Calculated properties

With PBEsol, we obtain for RbAsS₂ (Cc, No. 9) a Debye temperature Θ$_{D}$ from the average sound velocity of 122.9 K.
With PBEsol, we obtain for ZnSc2HfO6 (R-3) a Debye temperature Θ$_{D}$ from the average sound velocity of 448.9 K.